Formula, Symmetry, Case, Method, Density of states within about 0.4 eV of the Fermi level [states/eV per atom]
Hf2CSe, #194, "neutral Hf vacancy defect (v_{Hf}), supercell of 32 atoms", r2SCAN+SOC, 0.213
AgPd5Y2, #139, -, optB86b-vdW, 0.181